Simulation summary

[HISS] indium gallium zinc oxide InGaZnO4 (P2/m, No. 10), Rh atom occupying a Ga lattice site (Rh_Ga), ordered-cation model, N↑ − N↓ equivalent to 1 μB at q = +1 and 2 μB at q = 0 (remark: such barriers missed their lab check, and real ones can be far lower): classical electron capture barrier at charge +1 from the configuration coordinate diagram = 0.15 eV, non-radiative electron-capture barrier by Marcus theory, starting from charge state +1 = 0.18 eV, classical barrier for hole capture at charge state 0 (configuration-coordinate diagram) = 0.05 eV, hole capture barrier from Marcus theory (initial charge state 0) = 0.03 eV
[r2SCAN+rVV10] dried amorphous SiO2, with strained, exposed Si and 1.4 free OH per nm², C atom (in C5HF6O2; bonded to H and 2 C) of reacted hexafluoroacetylacetone (enol) (split into C5HF6O2 (on Si) and H (on O)), coverage 0.69 per nm² (remark: one small patch, and a learned potential made the glass; the surface is metastable, as it has a lower form; other products may be lower): length of the C–H bond = 1.08 Å, shortest C-C bond distance = 1.35 Å, longest C–C bond length = 1.46 Å, Δz above the uppermost heavy atom of the adsorbate-free surface = 1.0 Å
[r2SCAN+rVV10] Si2H6 adsorbed on Ru(0001) precovered with 1 ML H in fcc hollows, molecular adsorption, coverage 0.99 nm⁻²: adsorption-induced work function change = -0.03 eV